Calculated properties

Compound  Symmetry  System  Theory  Remark  Result
gaseous RhCp⁻  -  quartet, anion of: (cyclopentadienyl)rhodium  ωB97X-D3(BJ)  -  zero-point energy 2.244 eV
gas-phase dissociative ionization e⁻ + SiF2(SMe) → SiF(SMe)⁺ + F + 2 e⁻  -  -  PBE0-D3(BJ)//ωB97X-D3(BJ)  not checked against measurements  thermodynamic threshold energy at 0 K 13.49 eV
Al3Sc  Pm-3m  Nb on Al's site at the superlattice intrinsic stacking fault on (111), with a shift of 1/3[-1-12]  r²SCAN  not checked against measurements  segregation energy at the site closest to the fault plane (negative = bound) -0.181 eV; E_seg at the most stable site near the fault, negative for binding -0.186 eV; Δγ per 1% of sites (dilute random solution estimate) -16.0 mJ/m²
indium-doped TiO2 anatase (2 In in place of titanium and 1 vacant oxygen site in 16 formula units)  -  most favorable arrangement found, cell and ions relaxed, space group Pm, axes referred to ideal anatase, a ≤ b  PBEsol on r2SCAN+rVV10 geometries  not checked against measurements  average BEC of O along a -2.92 e; ⟨Z*bb⟩ of O -3.10 e; mean cc component of the Born effective charge tensor of O -2.71 e
Pca2_1 Hf0.5Zr0.5O2 (111) slab in vacuum (5 cation layers)  -  1 HCl adsorbed for every 45 Å² of each face, alternately stacked Hf and Zr planes, polar direction parallel to c  PBEsol on r2SCAN+rVV10 geometries  not checked against measurements; sensitive to the arrangement of H  ΔE_vac (P+ surface minus P− surface) -1.44 eV
hydroxylated monoclinic HfO2(001) surface (7.6 bridging OH/nm²)  -  surface O atom (bonded to H and 2 Hf, and to Hf of the adsorbate; 0.1 Å above the adsorbate-free surface's top heavy atom) beside the adsorbed product of the step O-H* + HfCl4 → O-HfCl3* + HCl, surface coverage 0.95 nm⁻²  r2SCAN ΔSCF on r2SCAN+rVV10 geometries  its lab check passed, but had no case like this; the product may have lower forms  O 1s BE (vs. E_vac of the adsorbate-free surface, one-point calibration to experiment) 537.49 eV; O 1s chemical shift referenced to the substrate's own O 1s line 2.19 eV; initial-state part of BE(O 1s) − BE(substrate O 1s) 1.20 eV; final-state (screening) contribution to the O 1s binding energy shift from the substrate line 0.99 eV
dissociative ionization of gaseous SeCl(NH2) by electron impact to give SeCl + NH2⁺ + 2 e⁻  -  -  ωB97M-V//ωB97X-D3(BJ)  not checked against measurements  thermodynamic threshold energy at 0 K 13.69 eV
columbium  Im-3m  freestanding [110]-oriented nanowire, 0.83 nm in diameter,, 14 atoms per unit cell, T = 300 K, transport along the wire axis  PBEsol on rescaled r2SCAN geometries  not checked against measurements; functionals differ widely on its moments  ballistic conductance at -0.2 eV relative to the Fermi level 5.38 G₀; ballistic conductance at -0.1 eV relative to the Fermi level 6.16 G₀; ballistic conductance at +0.1 eV relative to the Fermi level 5.73 G₀; ballistic conductance at +0.2 eV relative to the Fermi level 5.81 G₀
clean a-InGaZnO4 slab  -  N atom (bonded to 2 C and Hf, and to Ga of the surface) of intact adsorbed HfCp(NMe2)3, surface coverage 0.86 nm⁻²  r2SCAN on r2SCAN+rVV10 geometries  one small patch, and a learned potential made the glass  Bader effective charge of nitrogen in the ground state -1.26 e; final-state partial charge on N from Bader analysis, including the charge of the core hole -1.20 e; number of electrons gained by the adsorbate on core-hole formation from Bader analysis, which overestimates the charge transfer 0.24
H2(ads) on Rh(111) precovered with cyclopentadienyl (Cp) groups at 2.5 per nm²  -  A = 1.57 nm²  RPBE//rev-vdW-DF2  the same calculation in rev-vdW-DF2 missed its lab check on clean surfaces; an adsorbed state may be short-lived; it may split as it lands; the clean surface's cell may differ in width  adsorption energy relative to that on the clean surface (positive = destabilized) 0.34 eV
indium gallium oxide (amorphous, 2 In per 1 Ga)  -  O atom (bonded to 2 In and 2 Ga at 1.83 to 2.62 Å), no defects, quench #1  LAK on r2SCAN geometries  such values missed their lab check; a learned potential made the glass  electric quadrupole coupling constant C_Q of the O-17 nucleus 4.02 MHz
S at the (11-24)[1-100] symmetric tilt grain boundary of hcp Ru  -  solute concentration at the boundary of 1 atom/0.65 nm²  r²SCAN  only its sign was checked against measurements; the host has moments that may be an artifact  free-surface minus interface segregation energy per solute atom (Rice-Wang, negative = embrittling), with the most stable site on either fracture surface -2.48 eV; segregation-induced change in ideal work of fracture per unit area, solute at its most stable site on either fracture surface -0.62 J m⁻²
P in place of one Ti atom 0.6 Å below the Si/Ti-terminated C54-TiSi2(131) surface  -  axes a < b < c, P relaxes off the site  rev-vdW-DF2  this method missed its lab check on pure metals; run without spin, though it may be magnetic; metastable, as the impurity lies lower away from the site  substitutional incorporation energy (P source: gaseous PH3 minus 3/2 H2, Ti sink: crystalline Ti) 1.81 eV; segregation energy ΔE_seg referenced to a like site 4.6 Å beneath the surface (negative values favour this site) -1.49 eV
post-reaction complex in the gas-phase reaction of H2O with Si(OCH3)(OSiH3)3 to give Si(OH)(OSiH3)3 and CH3OH  -  singlet; second reactant: a molecular model of a methoxy group; surface modeled: silica  r2SCAN-D4//ωB97X-D3(BJ)  not checked against measurements  enthalpy relative to the separated reactants at 298 K -27.1 kJ/mol
a-SiO2 slab with 4.1 surface OH per nm²  -  reaction [C2H3O2]* + Hf(NO3)4 → NO3* + [C2H3O2]Hf(NO3)3 at a full inhibitor layer of acetic acid (bound by AcOH + OH* → C2H3O2* + H2O; 3.4 per nm²), cell footprint 1.45 nm², gas pressure set to 10 Pa  transition-state theory on rev-vdW-DF2//r2SCAN+rVV10  not checked against measurements; an unconfirmed saddle; one patch of a glass that a learned potential made; the slab has a lower form; with estimated vibrations  decadic logarithm of the rate coefficient in s⁻¹ for reaction out of the adsorbed state at 250 °C -5.4
zinc-blende indium monoarsenide  F-43m  substitutional Si on the As site, at the chemical-potential limit giving the lowest formation energy, Δμ(Si) = 0 eV, Δμ(As) = -0.72 eV (elemental references)  r2SCAN+rVV10 with HSE06 band edges  not checked against measurements  defect formation energy at the valence band maximum (q = +1) 1.91 eV; defect formation energy at the valence band maximum (q = -1) 1.30 eV; defect formation enthalpy with the Fermi energy at midgap 1.09 eV
indium zinc oxide (amorphous, 2 In per 1 Zn)  -  O vacancy holding one H (charge 0; as H on metal; the missing O was bonded to 3 In; nearest metals In at 1.7 Å, Zn at 2.4 Å, In at 2.5 Å, Zn at 2.5 Å and Zn at 3.2 Å)  HSE06 on r2SCAN geometries  not checked against measurements; a learned potential made the glass; the structure isn't a minimum in HSE06; it may ionize in a larger cell; this form is never the stable one in HSE06  rms width of the whole ESR spectrum from In, Ga and H hyperfine coupling 359.1 mT; overall ESR hyperfine broadening from In, Ga and H nuclei (standard deviation σ, single dominant nucleus excluded) 15.0 mT; spin-density participation ratio normalised to a cell of about 170 atoms 0.034
Ir_3 cluster supported on bare rutile TiO2(110)  -  non-reacted adsorption configuration  r2SCAN+rVV10  this method missed its lab check; depends on the slab's thickness  energy of the heaped or upright form less the flat-lying form -0.03 eV
polar orthorhombic ZrO2 (S.G. 29, Pca21), 1.56% O site vacancies, uncompensated  -  film orientation: (111), biaxial strain: 0%, cell: Zr32O63, single domain, long axis: 1, polarization direction (fluorite reference): 3  r2SCAN+rVV10  not checked against measurements  elastic stiffness constant C44 87 GPa; elastic stiffness constant C55 90 GPa; elastic stiffness constant C66 127 GPa
added Cu atom in a-Ti42Si8N50  -  initially placed in the largest voids and relaxed, averaged over sites  RPBE on r2SCAN geometries  not checked against measurements; a learned potential made the glass  E_sol vs. bulk Cu 0.83 eV
aluminium nitride  P63mc  ordered alloy with B substituting for 1 of 4 Al atoms, hexagonal wurtzite, P3m1-symmetric Al3BN4 cell with no net charge, containing pure B (0001) atomic layers  r²SCAN  -  mean a-axis lattice parameter in terms of the host cell 2.993 Å; mean c lattice constant per host cell 4.817 Å; misfit volume per B solute atom with respect to the pure host -8.3 Å³
amorphous 1:1:4 indium-gallium-zinc oxide  -  In atom (bonded to 6 O; 2.57 Å from the defect) at interstitial H (charge -1; as a hydroxyl; nearest metals In at 2.4 Å, Zn at 2.5 Å, In at 2.6 Å, Zn at 2.6 Å and Ga at 3.5 Å)  r²SCAN  such values missed their lab check, which had only other elements; a learned potential made the glass; it may ionize in a larger cell; metals trap two of the electrons, and in HSE06 such forms are almost never as stable as charge +1  ¹¹⁵In nuclear quadrupole coupling constant (C_Q) 254 MHz; asymmetry parameter of the nuclear quadrupole interaction 0.57
SiBr2Cl2* → SiBrCl2* + Br* on the Si-terminated tetragonal WSi2(112) surface  -  -  harmonic transition-state theory on rev-vdW-DF2  this method missed its lab check on barriers  log10(k1/s⁻¹), forward step, T = 200 °C 8.8; log10(k1/s⁻¹), forward step, T = 300 °C 9.5; log10(k1/s⁻¹), forward step, T = 400 °C 9.9; lg(k_rev/s⁻¹) at 300 °C, site-normalised, unit coverages -5.0; reactive sticking coefficient at 300 °C (log10) -3.6
tetragonal rutile tin(IV) oxide  -  complex of substitutional N on the O site and H at an interstitial site, ground-state structure at each charge state q  HSE06  not checked against measurements  lowest principal value of the force dipole tensor at defect charge q = 0 (positive when it dilates the crystal) 2.9 eV; intermediate eigenvalue of the elastic dipole tensor in charge state 0 (positive for lattice expansion) 4.1 eV; highest principal component of the elastic dipole tensor, P_max (charge state 0, positive for expansion of the host) 6.5 eV
dissociative ionization of gaseous Si(GeH3)Cl3 by electron impact to give SiCl3 + GeH3⁺ + 2 e⁻  -  -  r2SCAN-D4//ωB97X-D3(BJ)  not checked against measurements  thermodynamic threshold energy at 0 K 11.10 eV
wurtzite gallium mononitride  -  substitutional Pt on the Ga site, total magnetic moment 2 μB for q = -1 and 1 μB for q = -2  r²SCAN  one charge would lose its carrier to a band; such values missed their lab check  emission linewidth at 0 K for hole capture by the -2 charge state 0.33 eV
bare (100) face of TiN vs. amorphous SiO2 with 4.1 OH per nm²  -  initial uptake of (2,4-dimethylpentadienyl)(ethylcyclopentadienyl)ruthenium after the inhibitor trimethoxy(propyl)silane (100 Pa; a layer with a one-molecule gap in each cell wherever it stays), precursor pressure of 10 Pa  transition-state theory on rev-vdW-DF2//r2SCAN+rVV10 (no better than guessing on published processes)  this method missed its lab check on sticking probabilities; first steps on ideal surfaces, not a film's selectivity; one patch of a glass that a learned potential made; the limits are for a further step that takes 1 s or no time; the slab has a lower form; this approach missed its lab check on selectivity; uptake on SiO2 is rough; uptake on TiN(100) may be too high  lower bound of log10 of the TiN(100)-to-SiO2 uptake-rate ratio at 150 °C -10.3; lower bound of log10 of the TiN(100)-to-SiO2 uptake-rate ratio at 250 °C -2.9; lower bound of log10 of the TiN(100)-to-SiO2 uptake-rate ratio at 350 °C -4.1; log10(r_TiN(100)/r_SiO2) upper bound (150 °C) 2.4; log10(r_TiN(100)/r_SiO2) upper bound (250 °C) 1.2; log10(r_TiN(100)/r_SiO2) upper bound (350 °C) 0.0
CH2 adsorption on Ni-terminated δ-Ni2Si(100), axes ordered b < a < c  -  -  optB88-vdW//rev-vdW-DF2  the same calculation in rev-vdW-DF2 missed its lab check  reaction energy of formation from gaseous CH4 and gaseous H2 1.01 eV
gas-phase reaction Sn(NEtMe)4 → Sn(NEtMe)3 + NEtMe  -  -  ωB97M(2)//PBE0-D3(BJ)  not checked against measurements  bond-breaking enthalpy at 298 K 248.0 kJ/mol
w-Al0.67Sc0.33N:In with In at 8.33% of cation sites  -  no applied stress, one SQS realization with cell contents Al28Sc16In4N48, uniformly poled (one domain)  PBEsol  not checked against measurements  elastic stiffness constant C11 280 GPa; elastic stiffness constant C12 143 GPa; elastic stiffness constant C13 128 GPa; elastic stiffness constant C33 192 GPa; elastic stiffness constant C44 88 GPa
gaseous MoCl2(CO)  -  name: carbonyldichloromolybdenum  PBE0-D3(BJ)//ωB97X-D3(BJ)  not checked against measurements; a ground state's spin is unsure  vertical ionization potential 8.73 eV; ionization energy (adiabatic) 8.19 eV; VEA 2.13 eV; adiabatic electron affinity EA_ad 2.45 eV
gaseous Si(nPr)  -  name: propylsilicon  CCSD(T)//ωB97X-D3(BJ)  -  adiabatic electron affinity EA_ad 0.89 eV